First-principles data

Compound  Symmetry  System  Theory  Bulk modulus B [GPa]
SrSn2Te3  P-3m1  -  HSE12  41
Na2Ga2GeSn  P-6m2  -  SevenNet-l3i5 (machine-learned potential)  34
YPd2Al3  P6/mmm  -  GGA-PBEsol  124
InScSe3  R3m  on the lattice of YInSe3  r²SCAN+D3(BJ)  21